Calculated properties

Formula, System, Theory, Remark, "log₁₀(k_−1/s⁻¹), reverse step, per site with θ = 1 for each reacting adsorbate, T = 300 °C", log10 of the probability of reaction per surface impingement from the gas at 300 °C
formation of Ru(acac)2* + acac* from Ru(acac)3* on Ru(0001), acac: acetylacetonate, harmonic transition-state theory on r2SCAN+rVV10//rev-vdW-DF2, the same calculation in rev-vdW-DF2 missed its lab check on barriers; DFT didn't follow the whole path, -7.3, 0.0